Ga2Rh3Ba(11-21) slab [P6/mmm] / r2SCAN / work function: 3.62 eV
AlZr8(110) slab [I4/mmm] / r2SCAN / work function: 3.93 eV
Al8Fe3(10-1) slab [C2/c] / r2SCAN+rVV10 / work function: 3.50 eV
delta-SnAu(10-12) slab / r2SCAN / work function: 4.65 eV
Ga4Co2Mn(112) slab [P4/mmm] / r2SCAN / work function: 4.62 eV
Nb8Os [I4/mmm], (210) surface / r2SCAN / work function: 3.91 eV
Ru3Ta(111) slab [Pm-3m] / r2SCAN / work function: 4.72 eV
FeV3(210) slab [Pm-3n], non-spin-polarized / PBEsol / work function: 4.35 eV
NbTa3B(010) slab [Cmcm] / r2SCAN+rVV10 / work function: 4.04 eV
SrPtCd [Pnma], (112) surface / r2SCAN / work function: 3.26 eV
Sc4O(010) slab [Cmce] / PBEsol / work function: 3.54 eV
AlHf(110) slab [P4/mmm] / r2SCAN / work function: 3.82 eV
BiSc2Se(11-28) slab [P63/mmc] / r2SCAN / work function: 3.51 eV
V2TiC2(103) slab [Immm] / r2SCAN / work function: 4.16 eV
Ga4AuNi(001) slab [P4/mmm], non-spin-polarized / r2SCAN / work function: 4.47 eV
TlAs(40-1) slab [C2/m] / r2SCAN / work function: 3.27 eV
Ni2MgSc6(011) slab [Immm], non-spin-polarized / r2SCAN / work function: 3.30 eV
Zr4N(110) slab [Cmce] / r2SCAN / work function: 3.37 eV
AlLu3(10-10) slab [P63/mmc] / r2SCAN / work function: 3.65 eV
PtZr2Si2(001) slab [C2/m] / r2SCAN / work function: 4.67 eV
Zn2HgPd5(100) slab [I4/mmm] / r2SCAN+rVV10 / work function: 4.77 eV
Zr2GeTe(10-12) slab [P63/mmc] / r2SCAN+rVV10 / work function: 3.37 eV
BiRhCa(010) slab [Pnma] / r2SCAN+rVV10 / work function: 3.69 eV
Ti4TaC4 [C2/m], (101) surface / r2SCAN / work function: 3.70 eV
NiTa2As(001) slab [P21/m], non-spin-polarized / r2SCAN / work function: 3.52 eV
ZnZr2(105) slab [I4/mmm] / r2SCAN+rVV10 / work function: 3.87 eV
NbZrN(210) slab [P4/nmm] / r2SCAN / work function: 3.32 eV
antiperovskite InMn3N(310) slab [Pm-3m] / r2SCAN / work function: 3.97 eV
Sn3NaSe4(130) slab [Cmmm] / r2SCAN+rVV10 / work function: 4.51 eV
inverse perovskite InTi3N(310) slab / r2SCAN / work function: 3.73 eV
SnTb5Te5(010) slab [C2/m] / r2SCAN+rVV10 / work function: 3.69 eV
Pd2Zr(112) slab [Immm] / r2SCAN+rVV10 / work function: 3.95 eV